First-principles data

Task: estimate the DFT (PBEsol) result for fcc Rh Σ9 (114)[1-10] symmetrical tilt grain boundary with P impurity (one impurity atom per 1.23 nm²) (remark: the same calculation in r2SCAN missed its lab check).
Answer: energy change on moving the solute from a substitutional site in bulk Rh to the most stable segregation site -0.80 eV